Calculated properties

When orthorhombic Ga3Cu2K (No. 63) is calculated with r²SCAN, the magnetic moment is 0.00 μB per atom.
When monoclinic InSbSe (No. 12) is calculated with r2SCAN+rVV10, the density is 6.13 g/cm³, the energy above competing phases is 88 meV/atom, the cohesive energy is 3.05 eV/atom and the states at Fermi level is 0.28 per eV per atom.
We ran r²SCAN on theta-Ga2Cu (No. 123) and found that its bulk modulus is 96 GPa.
When half-Heusler LaPtBi (F-43m) is calculated with GGA-PBEsol, the density is 11.15 g/cm³, the energy above competing phases is -58 meV/atom and the states at Fermi level is 0.01 per eV per atom.
When the monoclinic V2Zr2C3 (31-1) surface (No. 12) is calculated with the study of adsorption in HSE06+D4 (starting from r2SCAN's structures), the adsorption energy of H by HSE06+D4 is -1.36 eV.
When H(i) in orthorhombic Pt5Ba8 (No. 38) is calculated with r²SCAN, the binding energy of one added H atom is 0.59 eV, the volume that one added H atom takes up is 2.6 Å³ and the change of the cell's net moment with one H atom added is 0.00 μB.
When orthorhombic PtLa3Si3 (No. 44) is calculated with r2SCAN+rVV10 (remark: the magnetic order is undecided), the largest atomic moment is 0.10 μB, the magnetisation is 0.04 T and the size of the spin polarisation at Fermi level is 26 %.
When monoclinic Sn7NiGe16O48 (No. 5) is calculated with HSEsol, the volume is 12.8 Å³ per atom.
We ran r²SCAN on MgCu3 (P63/mmc) and found that its bulk modulus is 111 GPa.
We ran r2SCAN+rVV10 on Bi2WO4(TeO3)2 (C2/c) and found that its calculated band gap is 3.12 eV.
In the lab, Ca3Al2O6 (Pa-3) shows a density of 3.029 g/cm³ (298 K). We ran HSE on Ca3Al2O6 (R3) and found that its calculated least direct gap is 5.22 eV, its density is 2.95 g/cm³ and its energy above competing phases is 54 meV/atom.
When rhombohedral BiLa6O12 (No. 148) is calculated with r²SCAN, the elongation of the equilibrium shape is 1.04, the flatness of the equilibrium shape is 1, the share of the equilibrium shape on its main form of face is 67 %, the mean surface energy of the equilibrium shape is 0.701 J/m², the formation energy of a 5 nm particle is -3.026 eV per atom and the sphericity of the equilibrium shape is 0.88.
When monoclinic Sn3Ba2O8 (No. 12) is calculated with G0W0@r2SCAN (with r2SCAN's spin-orbit coupling added), the calculated least direct gap by G0W0 with spin-orbit coupling is 4.99 eV and the calculated excess of the least direct gap over the band gap by G0W0 with spin-orbit coupling is 0.56 eV.
We ran r²SCAN on rhombohedral Ni15Sr2Li2 (No. 166) and found that its largest atomic moment is 0.67 μB, its magnetisation is 0.38 T, its size of the spin polarisation at Fermi level is 70 % and its lead of parallel spins over the best other order is 30 meV per magnetic atom.
When the (001) surface of PbHg2I6 (C2/m) is calculated with band alignment in G0W0 (on r2SCAN's bands), the ionisation energy by G0W0 is 7.37 eV and the electron affinity by G0W0 at the most stable face is 4.67 eV.
When antiperovskite Cr3GaN (Pm-3m) is calculated with GGA-PBEsol, the volume is 10.8 Å³ per atom.
We ran r²SCAN on monoclinic MoSrBa2O6 (No. 14) and found that its density is 5.83 g/cm³, its energy above competing phases is -16 meV/atom and its cohesive energy is 5.72 eV/atom.
We ran r²SCAN on orthorhombic strontium monouranate (No. 57) and found that its elongation of the equilibrium shape is 1.194, its flatness of the equilibrium shape is 1.04, its share of the equilibrium shape on its main form of face is 42 %, its mean surface energy of the equilibrium shape is 0.86 J/m², its formation energy of a 5 nm particle is -3.326 eV per atom and its sphericity of the equilibrium shape is 0.92.
When monoclinic Ga2GeS4 (No. 12) is calculated with a search for surface states (r2SCAN) (remark: a learned potential puts a cut that couldn't be used 0.13 J/m² lower; the crystal distorts in a learned potential), the calculated reach of empty surface states into the gap is 0.00 eV, the calculated reach of filled surface states into the gap is 0.00 eV and the calculated part of the gap that surface states fill is 0.00 eV.
We ran r2SCAN+rVV10 on GeSiTe3 (P-1) and found that its magnetic moment is 0.00 μB per atom.
We ran r2SCAN+rVV10 on orthorhombic lithium indium disulfide and found that its bulk modulus is 42 GPa.
We ran HSE on orthorhombic Sn3RbAs3 (No. 62) and found that its calculated least direct gap is 1.19 eV.
When tetragonal Bi3La7N2 (No. 139) is calculated with r2SCAN+rVV10, the elongation of the equilibrium shape is 1, the flatness of the equilibrium shape is 1.511, the share of the equilibrium shape on its main form of face is 41 %, the mean surface energy of the equilibrium shape is 0.74 J/m², the formation energy of a 5 nm particle is -1.027 eV per atom and the sphericity of the equilibrium shape is 0.88.
When V(N) (q = 0) in rhombohedral TaNaN2 (No. 166) (in the nitrogen-rich limit) is calculated with r²SCAN, the formation energy is 3.21 eV.